Computed values

When substitutional Co on the Cu site in CuGa5 [I4/mcm, No. 140] (1/4 substitution) is calculated with LAK, the mean density of states in a window of roughly ±0.4 eV centred on E_F is 0.229 states/eV per atom.
We ran LDA on a neutral missing Sn atom in SnZnGe2O6 [R3, No. 146] (cell size N_atoms = 40) and found that its mean density of states in a window of roughly ±0.4 eV centred on E_F is 0.030 states/eV per atom.